B33 NiTi (Cmcm) (-0.5% biaxial strain in the (001) plane) was studied in DFT-PBEsol, where its density of states within about 0.2 eV of the Fermi level equals 0.689 states/eV per atom, its mean Fermi velocity equals 2.117 10⁵ m/s, its energy relative to the unstrained cell equals 0.369 meV/atom and its mean in-plane stress, positive in tension equals -0.982 GPa. Within GAM, Cr2Tl (I4/mmm, #139) is found to have an energy of formation of 0.83 eV per atom. NaMoCl6 (R-3) (+3% uniaxial strain along [0001]) was studied in DFT-r2SCAN, where its density of states within about 0.2 eV of the Fermi level equals 0.596 states/eV per atom, its spin polarisation near the Fermi level equals 100 %, its largest spin moment on one atom equals 0.837 μB, its energy relative to the unstrained cell equals 1.302 meV/atom and its uniaxial stress, positive in tension equals 0.544 GPa. Within r2SCAN+rVV10, GeSe (R-3m, #166) is found to have a lattice constant a of 3.757 Å, a lattice constant c of 23.29 Å, a density of 5.305 g/cm³ and a mean distance to the nearest neighbour of 2.547 Å. Experimentally, GeSe (orthorhombic, Pnma) has a density of 5.6 g/cm³ (298 K). Within DFT-r2SCAN, CaSc2Se4 (I422, #97) is found to have a hole mass (harmonic mean over directions) of 0.896 m_e. Sn4GeTe5 (I4, #79) (strained +2.25% in shear between [100] and [001]) was studied in DFT-r2SCAN, where its lowest optical phonon at the zone centre (negative if imaginary) equals 34.72 cm⁻¹. Within DFT-PBEsol, NbPtZn (P-6m2) is found to have a volume of 15.1 Å³ per atom. Within rSCAN, Ga2S5 (I4/m, #87) is found to have a calculated smallest direct gap of 2.329 eV. Within DFT-r2SCAN, zinc-blende ZnSe (F-43m) (+1% uniaxial strain along [110], other dimensions held) is found to have an energy relative to the unstrained cell of 0.693 meV/atom and a uniaxial stress, positive in tension of 1.114 GPa. Within DFT-r2SCAN, NaAuBaSe2 (P2/c, #13) (constrained to the NaAuPbSe2 lattice) is found to have a static permittivity of 9.7. ScZrIn (I4mm, #107) was studied in HISS, where its volume equals 22.9 Å³ per atom. Within DFT-r2SCAN, Ca4PI5 (C2/m, #12) is found to have a lowest optical phonon at the zone centre (negative if imaginary) of 40.91 cm⁻¹.